## NaBa₃SbO₆ in R3̄c, rhombohedral, neutral Na-on-Sb antisite defect (NaSb), 44 atoms per supercell
optPBE-vdW results
calculated widest DOS gap near the Fermi level E_F: 3.113 eV
calculated electronic gap between occupied and empty levels: 0.144 eV

## (010) Y₅HfN₆ surface in C2/m, monoclinic, 5.1 Å slab
optB88-vdW results
remark: doubtful: it includes the strain energy of another functional's geometry
γ_surf: 2.52 J m-2

## (100) RaAgSF surface in P4/nmm, tetragonal, 6.4 Å slab
HISS+SOC results
ionization potential: 4.57 eV

## (100) alpha-sodium monouranate surface, 14.2 Å slab
GGA-PBEsol results
γ_surf: 0.53 J m-2

## Bi₂In₃SbTe₉ in Cm, monoclinic
HSE06+D3 results
mean atomic volume: 32.6 Å³ per atom

## (100) Hf₂PdGe₂ surface in P4/mbm, tetragonal, 13.1 Å slab
mBEEF results
average DOS within approximately ±0.2 eV of the Fermi level: 0.510 states/eV per atom

## (010) UCoGe surface in Pnma, orthorhombic, 8.7 Å slab
rVV10 results
remark: doubtful: it includes the strain energy of another functional's geometry
γ_surf: 1.55 J m-2

## HfPtPd2 in Cmcm, neutral Pt-on-Hf antisite, 32-atom cell, from the pure elements
r2SCAN+SOC results
remark: doubtful: it includes the strain energy of another functional's geometry
energy of formation: 3.66 eV

## HfCu₂In, (110)-oriented slab, ≈9 Å thick, Cu → Ni substitution at the outermost Cu sites
r²SCAN results
work function: 4.18 eV

## (101̄0) Sc₂HfB₆ surface in P6/mmm, hexagonal, 4.7 Å slab
HSE12 results
average DOS within approximately ±0.2 eV of the Fermi level: 0.176 states/eV per atom

## H-phase Ti₂AlC, Sc replacing Ti (ScTi), 1 of 16 replaced
HSE06 results
average DOS within approximately ±0.4 eV of the Fermi level: 0.286 states/eV per atom

## Al2MnWO8 in Cmmm, neutral O vacancy (next to 1 Al, 1 Mn and 1 W), 48-atom cell, from the pure elements
rMS-RPBEl results
remark: doubtful: it includes the strain energy of another functional's geometry
energy of formation: 2.73 eV